Simulation summary

1. bare CoO(100), top Co atom (originally bonded to 5 O) carrying 1 hfac (the surface has 1 H on its O atoms), 1.42 nm² cell: r²SCAN+rVV10 outward relaxation of the Co atom 0.10 Å